First-principles data

With HSEsol, we obtain for Sr₂OTe (P4/nmm) (remark: without LO-TO splitting) a maximum zone-center phonon frequency (no LO-TO splitting) of 406 cm⁻¹.
With r2SCAN+rVV10, we obtain for In2SnTe (I-42d) a formation energy per atom of -0.20 eV per atom.
With AMSET without the carriers' screening of phonons (r2SCAN's bands fitted to HSE06's, with spin-orbit coupling), we obtain for CdSnP₂ chalcopyrite a ratio of POP to total scattering rate for electrons in the pristine crystal at T = 300 K of 94 %, an AMSET peak σS² along the most favourable axis divided by σS² along the least favourable axis at equal n-type doping and 300 K of 1.0, an n-type PF_max at 300 K (AMSET, best axis) of 7.0 μW/(cm K²), an AMSET n-type conductivity at 300 K for n = 10¹⁹ cm⁻³ of 1082 S/cm and an electron drift mobility μ computed using AMSET at a carrier density of 10¹⁹ cm⁻³ and 300 K of 675 cm² V⁻¹ s⁻¹.
Calculations on YFe₂Al₁₀ (Cmcm) with LDA yield a volume of 14.8 A^3/atom.
With r2SCAN, we obtain for ordered Hf₀.₂₅Ti₀.₇₅C (Pm3̄m) a volume of 10.8 A^3/atom.
With r2SCAN, we obtain for Zr₃Ge (P4₂/n) a shear modulus μ of 57 GPa and a Young's modulus E of 147 GPa.
Calculations on PrSmS₃ (R3̄) with r2SCAN+rVV10 yield a K_0 of 69 GPa.
Calculations on BaYAgTe₃ (Cmcm) with a photodiode's simulation (drift-diffusion, with HSE06's gap and carriers and r2SCAN+rVV10's spectrum) (remark: for evenly absorbed light, since the calculation absorbs none) yield a photodiode f_3dB of 2.777 GHz and a saturation photocurrent per unit area of 696.6 A/cm².
With r2SCAN with independent particles and HSE06's gap, we obtain for CsSb₂F₇ (C2/c) (gap: HSE06, wavelength: 589, thickness: 500) a polarization anisotropy of the absorption onset of 0.13 eV, an absorption coefficient at 589 nm of 0.00 per μm, a photovoltaic efficiency limit for an absorber thickness of 500 nm of 0.0 %, a high-frequency dielectric constant ε_∞ in the independent-particle approximation of 2.62 and an Abbe number of 41.4.
With r2SCAN+rVV10, we obtain for hexagonal ZnIn2S4 (P-3m1) a crystal density of 4.34 g/cm³, an energy relative to competing phases of 83 meV/atom and a cohesive energy E_c of 3.51 eV per atom. Experiment gives ZnIn2S4 ((III)a layered polytype, R3m) a density of 4.38 g/cm³.
Calculations on Cu₃SbTe₄ (C2/m) with r2SCAN+rVV10, for the best-conducting or the mean polarisation yield a lowest plasmon resonance energy (max-conductivity or avg. polarization) of 16.65 eV.
Calculations on W₂SbAs₃O₁₂ (Pm) with r2SCAN yield a lattice thermal conductivity along the a axis at 300 K from the Boltzmann transport equation with r2SCAN of 4.04 W/(m K), a κ_lat,b (300 K, BTE, r2SCAN) of 7.18 W/(m K), a κ_ph ∥ c (300 K, BTE, r2SCAN) of 4.34 W/(m K), a MFP below which phonons contribute 50% of κ_lat at 300 K (r²SCAN, BTE) of 20.7 nm, a lattice contribution to the thermal conductivity at 300 K (directional average, single isotope per element, r2SCAN + BTE) of 5.19 W/(m K) and a relative weight of four-phonon processes in the scattering of heat-conducting phonons at 300 K (r2SCAN Boltzmann transport) of 5.9 %.
Calculations on FeCo₇ (Fm3̄m) with r2SCAN yield a crystal density of 8.87 g/cm³, an energy relative to competing phases of 43 meV/atom, a cohesive energy E_c of 4.73 eV per atom and a density of states at the Fermi level of 0.60 per eV per atom.
Calculations on SrBi₃ (Pm3̄m) with r2SCAN yield a shear modulus μ of 13 GPa and a Young's modulus E of 36 GPa.
Calculations on α-PdBi₂ (C2/m) with r2SCAN+rVV10, from the Fermi surface yield an average plasma frequency of 4.92 eV.
With r2SCAN, we obtain for Hf₄GaC₃ (P6₃/mmc) a r2SCAN-calculated λ × mean-squared phonon energy of 229 meV² and an ω_log (r2SCAN) of 14.0 meV.
With anisotropic Eliashberg theory in r2SCAN, we obtain for Zr₃Ru (P4/mmm) an anisotropic Migdal–Eliashberg critical temperature T_c (r²SCAN, SOC-corrected where applicable) of 3.0 K.
Calculations on La₃Al₄Si₆ (P3̄m1) with r2SCAN yield a clean-limit London penetration depth (r2SCAN, with any spin-orbit correction) of 62 nm, an intrinsic coherence length ξ_0 (r²SCAN, SOC-corrected where applicable) of 2272 nm, a λ⟨ω²⟩ (r2SCAN, with any SOC correction) of 297 meV² and a r2SCAN logarithmically averaged phonon energy ħω_log, with the spin-orbit coupling correction if any of 21.1 meV.
With r2SCAN+rVV10, we obtain for chalcopyrite CdSiAs₂ a crystal density of 5.09 g/cm³, an energy relative to competing phases of -49 meV/atom and a cohesive energy E_c of 3.26 eV per atom. In experiments on it, the density is 5.12 g/cm³ (chalcopyrite, from lattice constants).
Calculations on MnGeO₃ ilmenite with Boltzmann equation in r2SCAN+U (remark: without scattering by spins) yield a r2SCAN+U anisotropy ratio (max/min) of the lattice thermal conductivity at 300 K of 1.46, a lattice thermal conductivity along the least conductive direction at 300 K (r2SCAN+U) of 8.15 W/(m K) and a r2SCAN+U BTE lattice thermal conductivity κ_lat at 300 K, averaged over x, y and z of 10.63 W/(m K).
Calculations on HfZr₂N₃ (P3̄m1) with Ziman's formula (on r2SCAN's electron-phonon coupling, with PBEsol's spin-orbit correction) yield a r2SCAN phonon-limited temperature coefficient of resistivity α at 300 K with any correction for spin-orbit coupling of 0.416 % per K.
With an optimally tuned hybrid (PBE-based), we obtain for ZnSe (P63mc) a tuned short-range exact-exchange mixing parameter of 38.1 % and a spread of the WF selected for tuning of 3.03 Å².
Calculations on Zn₂PtO₄ (Imma) with r2SCAN yield a formation energy per atom of -1.22 eV per atom.
Calculations on the (010) surface plane of ScMo₂O₆ (P2₁/c) with r2SCAN yield a work function φ of 5.46 eV.
Calculations on Hg₃Te₂Se (Imm2) with r2SCAN yield a formation energy per atom of -0.21 eV per atom.
With Eliashberg theory (on r2SCAN's linear response, with PBEsol's spin-orbit correction), we obtain for Th₂CN (R3̄m) a Sommerfeld coefficient γ (r2SCAN, SOC-corrected where applicable) of 8.11 mJ/(mol K²), an anisotropic Migdal–Eliashberg critical temperature T_c (r²SCAN, SOC-corrected where applicable) of 16.0 K, a λ_e-ph of 0.95, an isotropic Eliashberg T_c of 16.1 K, a r2SCAN pairing gap variation over the Fermi surface, with spin-orbit correction if any of 8 % and a clean-limit London penetration depth (r2SCAN, with any spin-orbit correction) of 56 nm.
With Boltzmann equation in r2SCAN+rVV10, we obtain for Mg2HgZn2Se5 (Cmc21) (temperature: 300) a κ_l,avg (300 K, phonon BTE, r2SCAN) of 1.91 W/(m K), a r2SCAN BTE phonon thermal conductivity κ_ph in the direction of poorest heat conduction at 300 K of 1.36 W/(m K), a highest-to-lowest directional ratio of lattice thermal conductivity κ_l at 300 K obtained by solving the BTE with r2SCAN force constants of 1.97, an average phonon broadening relative to mode frequency at 300 K from the BTE with the r2SCAN functional of 2.08 % and a r2SCAN BTE coherent share of κ_lat at 300 K of 8.25 %.
Calculations on CaHgSn (P6₃mc) with r2SCAN+rVV10 yield a K_0 of 53 GPa.
Calculations on Ni₂FeTi₃(PO₄)₆ (R3) with r2SCAN+U (remark: without scattering by spins) yield a κ_L along a at 300 K (BTE, r2SCAN+U) of 2.62 W/(m K), a b-axis κ_L at 300 K from the phonon BTE with r2SCAN+U of 2.62 W/(m K), a c-axis lattice thermal conductivity at 300 K from the Boltzmann transport equation with r2SCAN+U of 2.26 W/(m K), a largest principal value of the r2SCAN+U BTE lattice thermal conductivity tensor at 300 K of 2.62 W/(m K) and an average κ_L at 300 K without isotope scattering (r2SCAN+U, phonon BTE) of 2.50 W/(m K).
Calculations on the (201̄) surface plane of LiCaZn (C2/m) with r2SCAN yield a specific surface energy of 0.53 J m-2.
With AMSET without the carriers' screening of phonons (r2SCAN's bands fitted to HSE06's, with spin-orbit coupling), we obtain for CdAlSbSe (R3m) a μ_h (AMSET, 600 K) of 61 cm² V⁻¹ s⁻¹, a p-type PF_max (AMSET, 600 K) of 6.9 μW/(cm K²), a Seebeck coefficient calculated with AMSET at 600 K and a hole concentration of 10¹⁹ cm⁻³ of 276 μV K⁻¹, a peak p-type ZT at 600 K with an assumed lattice thermal conductivity of 0.33, an AMSET hole mobility along the second-best axis at 600 K of 88 cm² V⁻¹ s⁻¹ and an intrinsic hole–polar-phonon scattering rate at 600 K of 73.1 per ps.
Calculations on Zr₄Ru (I4/m) with r2SCAN, from the Fermi surface yield an average plasma frequency of 4.18 eV.